crystal	symmetry	case	method	mean LTC at 600 K (phonon Boltzmann equation, machine-learned force field) [W/(m·K)]	MLIP-BTE lattice thermal conductivity κ_L in the best-conducting direction at 600 K [W/(m·K)]	smallest eigenvalue of κ_lat (ML potential, phonon BTE, T = 600 K) [W/(m·K)]	ratio of largest to smallest principal lattice thermal conductivity at 600 K from the phonon Boltzmann equation with a machine-learnt potential	directionally averaged lattice thermal conductivity κ_L of the isotopically pure crystal at 600 K from the phonon BTE with an ML potential [W/(m·K)]	mean relative phonon linewidth at 600 K (BTE, machine-learning potential) [%]
thorium germanate	I4_1/a	temperature: 600	Boltzmann equation in PET-MAD (on a structure that the potential relaxed and DFT didn't)	4.70	5.10	4.00	1.27	4.80	2.8
zirconia	Pnma	temperature: 600	Boltzmann equation in PET-MAD, on a structure that the potential relaxed and DFT didn't	5.67	6.96	3.86	1.80	5.69	4.2
α-niobium oxyphosphate	-	temperature: 600	Boltzmann equation in PET-MAD, on a structure that the potential relaxed and DFT didn't	3.87	4.01	3.57	1.12	3.87	3.8